First-principles data

tetragonal CaEr3Ir7Si7 (space group P4/nmm) was studied in r²SCAN, where its formation energy per atom equals -1.13 eV per atom.

CsCl-type LuPd was studied in r2SCAN+rVV10, where its formation energy per atom equals -0.94 eV per atom.

Within r²SCAN, trigonal MgZr8Al2Pb3SnN4 (space group P3m1) is found to have a formation energy per atom of -0.98 eV per atom.

Within r²SCAN, orthorhombic AcRu2Ge2 (space group Pnma) is found to have a formation energy per atom of -0.47 eV per atom.

tetragonal Mg2ZnO3 (space group P4/mmm) was studied in HSE, where its formation energy per atom equals -2.34 eV per atom.

Within r²SCAN, monoclinic CaYScTiO6 (space group Pc) is found to have a formation energy per atom of -3.65 eV per atom.

Within r²SCAN, Ti5C4O2 (space group P-3m1) is found to have a formation energy per atom of -1.55 eV per atom.

Within r2SCAN+rVV10, BTe (space group P63/mmc) is found to have a formation energy per atom of 0.16 eV per atom.